{"formula": "ordered In0.8Al0.2N", "sg": "C2/m, no. 12", "xc": "MACE-MPA-0+D3(BJ) (machine-learned potential)", "volume [Å³/atom]": 11.8}
{"formula": "Ta2NbP3", "sg": "P-62m, no. 189", "case": "at 4 GPa", "xc": "DFT-PBEsol", "lattice constant a [Å]": 6.087, "lattice constant c [Å]": 3.205, "density [g/cm³]": 8.844, "mean distance to the nearest neighbour [Å]": 2.400, "mean distance from the P site to its 5 nearest neighbours [Å]": 2.452}
{"formula": "VNbS4", "sg": "P21/c, no. 14", "xc": "DFT-PBEsol", "calculated band gap [eV]": 0.00}
{"formula": "cubic PbZrO3", "sg": "Pm-3m", "case": "started as Pm-3m", "xc": "SCAN", "calculated band gap [eV]": 2.60}
{"formula": "TaNb5N6", "sg": "Imm2, no. 44", "case": "-1% uniaxial strain along [001]", "xc": "DFT (r2SCAN)", "lattice constant a [Å]": 2.960, "lattice constant b [Å]": 17.29, "lattice constant c [Å]": 5.060, "density [g/cm³]": 9.355, "mean distance to the nearest neighbour [Å]": 2.217, "shortest distance from Ta to its first shell of neighbours [Å]": 2.207}
{"formula": "MnFe3N", "sg": "P4/mmm, no. 123", "xc": "DFT-PBEsol", "lattice constant a [Å]": 3.773, "lattice constant c [Å]": 3.661, "density [g/cm³]": 7.532, "mean distance to the nearest neighbour [Å]": 2.013, "shortest distance from Mn to its first shell of neighbours [Å]": 1.831, "longest distance from Mn to its first shell of neighbours [Å]": 1.831}
{"formula": "NaNbO3", "sg": "R3c", "xc": "MACE-MPA-0 (machine-learned potential)", "energy relative to the Cmcm structure [meV/atom]": -12.18}
{"formula": "Ti2Ge2TeO", "sg": "P4mm, no. 99", "xc": "MACE-MPA-0 (machine-learned potential)", "volume [Å³/atom]": 16.6}
{"formula": "1T-HfSe2", "sg": "P-3m1, no. 164", "xc": "PBE+D3(BJ)", "shear modulus (Hill average) [GPa]": 27.18, "Young's modulus (Hill average) [GPa]": 65.43, "elastic constant C11 [GPa]": 120.3, "elastic constant C12 [GPa]": 23.58, "elastic constant C13 [GPa]": 8.94}
{"formula": "NiAg3", "sg": "P4/mmm", "xc": "DFT (r2SCAN)", "remark": "doubtful", "density of states within about 0.2 eV of the Fermi level [states/eV per atom]": 0.516}
{"formula": "ordered WS1.5Se0.5", "case": "2D sheet, +1.5% uniaxial strain along a shortest lattice vector", "xc": "DFT (LDA)", "lattice constant a [Å]": 3.200, "lattice constant b [Å]": 5.437, "mean distance to the nearest neighbour [Å]": 2.398, "height between the outermost atoms [Å]": 3.257, "shortest distance from S to its first shell of neighbours [Å]": 2.372, "longest distance from S to its first shell of neighbours [Å]": 2.397}
{"formula": "NbTi3Ge4Si4", "sg": "C2, no. 5", "xc": "DFT (r2SCAN)", "density of states within about 0.4 eV of the Fermi level [states/eV per atom]": 0.291}